Computed values

Task: estimate the hybrid DFT (HSE06) result for GaO3Si in #162 (temperature: 300).
Answer: BTE-predicted c-direction phonon thermal conductivity κph at 300 K in HSE06 30.80 W/mK

Q: What does OFR2 give for Ag3Sb in #59?
A: The density ρ is 9.79 g/cm^3 and the electronic DOS g(EF) is 0.22 per eV per atom.
When Ag3Sb (dyscrasite) is measured, the density is 9.7 g/cm³.